Simulation summary

hybrid DFT (HSE06) predicts that the (11-20) surface of W2RuIr4Cu (P3m1) (5.5 Å film) has a calculated bandgap energy of 0.00 eV. DFT (PBEsol) gives the (100) surface plane of cobalt palladium phosphide CoPdP (P4/nmm, #129) (7.1 Å film) a calculated bandgap energy of 0.00 eV.